{"compound": "WI4 on W(110)", "method": "detailed balance with unit sticking on r²SCAN+rVV10//rev-vdW-DF2", "remark": "the same calculation in rev-vdW-DF2 missed its lab check on binding energies; some starts fell apart, so it may be short-lived", "common logarithm of the desorption rate coefficient k_des in s⁻¹ at 200 °C": -62.7, "common logarithm of the desorption rate coefficient k_des in s⁻¹ at 300 °C": -48.6, "common logarithm of the desorption rate coefficient k_des in s⁻¹ at 400 °C": -38.7}
{"compound": "single copper adatom on the clean (001) face of tetragonal W2N isostructural with β-Mo2N", "method": "RPBE", "remark": "the same calculation in r2SCAN+rVV10 missed its lab check on metal adatoms; the surface is metastable, as it has a lower form", "E_ads (vs. isolated atom, negative = bound) [eV]": -2.905}
{"compound": "chlorine at the symmetric [1-10] tilt boundary Σ3 (112) of fcc rhodium", "system": "solute in place of Rh, solute density per area 1.41 nm⁻²", "method": "r²SCAN + Landauer transport", "remark": "this method missed its lab check on pure metals' clean boundaries; may not be converged", "segregation-induced change in GB specific resistance [fΩ m²]": 0.055, "area-normalized resistance [fΩ m²]": 0.423, "mean electron reflection probability [%]": 49.5, "Landauer conductance divided by cross-sectional area [×10¹⁵ S/m²]": 1.170}
{"compound": "zincblende CdS", "space_group": "F-43m, no. 216", "system": "P_i center", "method": "r²SCAN with HSE06 band edges", "remark": "a lower state may be missing", "trap level Et − Ev (+1/0) [eV]": 1.32, "trap depth Ec − Et (+1/0) [eV]": 0.79, "trap level Et − Ev (0/-1) [eV]": 1.86, "trap depth Ec − Et (0/-1) [eV]": 0.25}
{"compound": "IrF6 on the Al/Ir-terminated (110) surface of IrAl", "method": "RPBE//rev-vdW-DF2", "remark": "the same calculation in rev-vdW-DF2 missed its lab check on binding energies; the surface itself rearranges; some starts fell apart, so it may be short-lived", "adsorption Gibbs free energy ΔG_ads(T, p) at T = 200 °C and p = 10 Pa, harmonic approximation [eV]": -1.29, "adsorption Gibbs free energy ΔG_ads(T, p) at T = 300 °C and p = 10 Pa, harmonic approximation [eV]": -1.03, "adsorption Gibbs free energy ΔG_ads(T, p) at T = 400 °C and p = 10 Pa, harmonic approximation [eV]": -0.77}
{"compound": "Si2 Ti1", "space_group": "Fddd, no. 70", "system": "free-standing 1.24 nm thick (111) film, thickness of 20 atomic layers, both outermost layers Si, each 0.28 Å from the subsurface Si layer as cut, lattice parameters ordered a < b < c", "method": "r2SCAN", "remark": "partly reconstructed from the ideal cut", "density of states at the Fermi level [states/(eV atom)]": 0.430}
{"compound": "Ru growth on Ru(0001) by thermal ALD with sequential exposures to (p-cymene)(trimethylenemethane)ruthenium and N2H4", "system": "doses: 10 Pa for 2 s then 100 Pa for 10 s, with 5 s purges, cymene: p-cymene, tmm: trimethylenemethane", "method": "a mean-field microkinetic model on rev-vdW-DF2 (worse than guessing on published processes)", "remark": "this model missed its lab check; the model has no sink for the precursor's carbon, so any that stays limits growth; no growth of Ru, with solid C favoured; that may be false, as this functional puts deposition too far uphill", "net growth per cycle (GPC) of Ru at 100 °C [atoms/nm²]": 0.00, "net growth per cycle (GPC) of Ru at 200 °C [atoms/nm²]": 0.00}
{"compound": "O_i in low-density a-InGaZnO4 (ρ = 5.53 g/cm³)", "system": "at a site where it rests at charge 0 as a peroxide ion, with O bonded to Zn at 2.05 Å, Zn at 2.05 Å, Zn at 2.35 Å, and O bonded to Zn at 2.14 Å, In at 2.20 Å, In at 2.26 Å", "method": "r2SCAN", "remark": "a learned potential made the glass; not checked against measurements, and a related check on crystals missed; one site in one model", "trap level Et − Ev (0/-2) [eV]": 0.57}
{"compound": "gaseous Ta(NtBu)(NEt2)", "system": "name: (tert-butylimido)(diethylamido)tantalum", "method": "ωB97X-D3(BJ)", "length of the shortest bond between central Ta and ligand N [Å]": 1.745, "longest center-to-ligand Ta–N distance [Å]": 1.938, "N–Ta–N interatomic angle [deg]": 108}
{"compound": "gaseous Al(NCO)3⁺", "system": "doublet, cation of: tris(isocyanato)aluminium", "method": "ωB97X-D3(BJ)", "charge on the Al atom from Hirshfeld population analysis (HPA) [e]": 0.91, "least positive Hirshfeld charge on one isocyanato ligand [e]": -0.14, "most positive Hirshfeld charge on one isocyanato ligand [e]": 0.11, "unpaired spin population on aluminum from Hirshfeld analysis": 0.01, "lowest Hirshfeld spin population on one isocyanato ligand": 0.01, "highest Hirshfeld spin population on one isocyanato ligand": 0.49}
{"compound": "polar Pca2₁ phase of ZrO2 with 3.12 cat.% Sr and compensating vacancies on 1.56% of O sites", "system": "(111) film with εxx = εyy = +3% in the film plane, one Zr31SrO63 SQS supercell, homogeneous reversal via space group Pbcm, O atoms traversing the cation planes", "method": "r²SCAN+rVV10", "volume per cation site at the transition state [Å3]": 34.80, "calculated band gap (at the transition state) [eV]": 3.82}
{"compound": "bare CoSi2(111) slab whose topmost trilayer is Si–Co–Si", "system": "surface Co atom (bonded to 7 Si, and to Zr of the adsorbate; 0.6 Å below the adsorbate-free surface's top heavy atom; one of 3 alike) beside intact adsorbed Zr(NMe2)4, adsorbed at an areal density of 0.91/nm²", "method": "RPBE ΔSCF on r²SCAN+rVV10 geometries", "remark": "its lab check passed, but had no case like this; its calibration, in a metal, may not carry over", "Co 2p3/2 core-level binding energy relative to EF (calibrated against one experimental peak) [eV]": 778.45}
{"compound": "an isolated pair of neutral Li and Mn atoms", "system": "lowest electronic state found, relative to the separate atoms", "method": "scalar-relativistic ωB97M-V", "remark": "not checked against measurements", "energy relative to the separated atoms at R = 0.07 Å [eV]": 9428.8, "energy relative to the separated atoms at R = 0.1 Å [eV]": 5562.4, "energy relative to the separated atoms at R = 0.125 Å [eV]": 3913.7, "energy relative to the separated atoms at R = 0.15 Å [eV]": 2892.9, "energy relative to the separated atoms at R = 0.2 Å [eV]": 1714.9, "energy relative to the separated atoms at R = 0.25 Å [eV]": 1076.9}
{"compound": "a-Ta2O5 with an OH site density of 4.7 sites/nm²", "system": "reaction [C4H9S]* + Ru(tmm)(CO)3 → [C4H9S]Ru(tmm)(CO)2* + CO (Ru(tmm)(CO)3 = tricarbonyl(trimethylenemethane)ruthenium) at a full inhibitor layer of butanethiol (bound by BuSH + OH* → C4H9S* + H2O; 3.1 per nm²), 1.27 nm² periodic slab model", "method": "r²SCAN+rVV10", "remark": "an unconfirmed saddle; one patch of a glass that a learned potential made; the slab has a lower form", "transition-state Bader charge of the reacting S atom [e]": -0.58, "transition-state Bader charge of the reacting Ru atom [e]": 0.84, "transition-state Bader charge of the reacting C atom [e]": 1.17}
{"compound": "diamond (C)", "system": "Zn_i center, uncharged defects, concentration 1×10^20 cm^-3", "method": "PBEsol (partly with r²SCAN force constants) + T-matrix and Boltzmann transport", "remark": "the same calculation in r2SCAN missed its lab check; from a small supercell, whose images affect the defect strongly", "mean phonon-defect scattering rate τ⁻¹ at a frequency of 4 THz [ns⁻¹]": 3.5, "mean phonon-defect scattering rate τ⁻¹ at a frequency of 6 THz [ns⁻¹]": 110, "mean phonon-defect scattering rate τ⁻¹ at a frequency of 8 THz [ns⁻¹]": 410, "mean phonon-defect scattering rate τ⁻¹ at a frequency of 12 THz [ns⁻¹]": 200, "mean phonon-defect scattering rate τ⁻¹ at a frequency of 16 THz [ns⁻¹]": 190, "mean phonon-defect scattering rate τ⁻¹ at a frequency of 24 THz [ns⁻¹]": 150}
{"compound": "a-SiO2 with an OH site density of 4.1 sites/nm²", "system": "reaction O-[C5H13O2Si]* + MoF6 → O-MoF5* + [C5H13O2Si]F at a full inhibitor layer of trimethoxy(propyl)silane (bound by Si(nPr)(OMe)3 + H* → SiC5H13O2* + CH4O; 2.8 per nm²), 1.45 nm² periodic slab model", "method": "rev-vdW-DF2//r²SCAN+rVV10", "remark": "not checked against measurements; an unconfirmed saddle; one patch of a glass that a learned potential made; the slab has a lower form", "apparent activation energy relative to the separated reactants [eV]": 1.25, "Ea from the adsorbed state [eV]": 1.45}
{"compound": "diamond cubic Si", "space_group": "Fd-3m, no. 227", "system": "nearest-neighbor In_Si–In_Si pair, charge 0, atom: In with 3 Si at 2.49 to 2.50 Å and 1 In at 3.00 Å, part of the defect", "method": "HSE06 ΔSCF on r²SCAN geometries", "remark": "such values missed their lab check, which had only other elements; one k-point can split like atoms by about 0.3 eV; less sure, as charge may have moved towards the hole", "In 3d XPS chemical shift vs. In on the Si site (q = -1) [eV]": 1.10}
{"compound": "SiI3 adsorbed on Si-terminated Mo5Si3(110)", "method": "r²SCAN+rVV10//rev-vdW-DF2", "remark": "the same calculation in rev-vdW-DF2 missed its lab check; some starts fell apart, so it may be short-lived", "formation energy relative to HI(g), SiH4(g) and H2(g) [eV]": -3.65}
{"compound": "tetragonal ZrO2", "system": "Nb_Zr center, dopant-favourable growth limit, (Δμ_Nb, Δμ_Zr) = (-0.85, -3.63) eV with respect to the elements", "method": "r²SCAN with HSE06 band edges", "remark": "not checked against measurements", "E_f(q = +1, EF = E_VBM) [eV]": -3.68, "E_f(q = 0, EF = E_VBM) [eV]": 0.56, "E_f(q = -1, EF = E_VBM) [eV]": 5.21, "formation energy (EF = Eg/2) [eV]": -0.83}
{"compound": "gaseous iPrCpH", "system": "name: 1-isopropylcyclopentadiene", "method": "r²SCAN-D4//ωB97X-D3(BJ)", "first adiabatic ionization energy [eV]": 7.55}
{"compound": "amorphous indium gallium zinc oxide with an atomic ratio of In:Ga:Zn = 5:1:3", "system": "O atom (bonded to 3 In and 1 Ga; 2.88 Å from the defect) at an O vacancy (charge +2; the missing O was bonded to 3 In and 1 Zn; nearest metals In at 2.3 Å, In at 2.7 Å, Zn at 2.7 Å, In at 2.8 Å and In at 3.4 Å)", "method": "r2SCAN", "remark": "not checked against measurements; a learned potential made the glass; includes a lasting rearrangement of the glass; without the cell's charged background, about 0.2 eV higher per unit of positive charge; with the core hole its sign may differ", "O 1s binding energy shift in the initial-state approximation, relative to the O mean in the pristine film [eV]": 0.23, "defect-induced initial-state shift in the O 1s binding energy of the same atom [eV]": 0.46}
{"compound": "a free-standing (111) film of 5 cation layers cut from polar orthorhombic (Pca21) Hf0.5Zr0.5O2", "system": "polar axis c, Hf and Zr in alternate planes, with 1 × (O replaced by 2 Cl) on each face per 45 Å² cell", "method": "PBEsol on r²SCAN+rVV10 geometries", "remark": "not checked against measurements", "relative energy of the parent bulk polymorph, referenced to bulk monoclinic P21/c [meV per cation]": 55.2}
{"compound": "SiO2 on Si0.75Ge0.25(001) coherently strained to Si", "system": "Si dangling bond (backed by two Si and one Ge, a centre of the Pb family) near the interface, 0.9 Å into the Si0.75Ge0.25 from interface 1, total charge +1, reaction: Si-H + H on an anion → bare Si + H2", "method": "HISS", "remark": "one path at one site in one model; an end point may not be fully relaxed; the same calculation in HSE06 missed its lab check", "transition state energy (ETS) with respect to the isolated neutral DB, gaseous H2 and a hole at the Si0.75Ge0.25 valence band edge [eV]": 0.27, "E_final − [E(isolated DB⁰) + E(H2, gas) + E(h⁺ at Si0.75Ge0.25 VBM)] [eV]": 0.16}
{"compound": "amorphous indium gallium zinc oxide with an atomic ratio of In:Ga:Zn = 5:1:6", "system": "In atom (neighbours O at 2.18, 2.19, 2.21, 2.24 and 2.26 Å; nearest metal Zn at 3.16 Å; 4.48 Å from the defect) at interstitial H (charge 0; as H on metal; nearest metals Zn at 1.8 Å, Zn at 1.8 Å, Zn at 1.8 Å, In at 2.9 Å and Zn at 3.3 Å)", "method": "HSE06 on r²SCAN geometries", "remark": "a learned potential made the glass; the structure isn't a minimum in HSE06; this method's Ga and In couplings were 30 to 70% too small in two measured radicals; the isotropic part lacks core polarization; this form is never the stable one in HSE06", "isotropic hyperfine interaction with the indium-115 nucleus [MHz]": -77.4, "¹¹⁵In HFCC (smallest-magnitude principal component) [MHz]": -74.1, "intermediate-magnitude principal value of the ¹¹⁵In hyperfine tensor [MHz]": -78.8, "largest-magnitude eigenvalue of the In-115 hyperfine matrix [MHz]": -79.2}